SnGe (Fmmm, no. 69), [100], [010] shear strain component = +2.4%
functional: GGA-PBE
density of states within about 0.2 eV of the Fermi energy: 0.407 states/eV per atom
average band velocity magnitude at E_F: 8.712 10⁵ m/s
energy relative to the unstrained structure: 1.409 meV per atom
shear component of the stress tensor: 0.688 GPa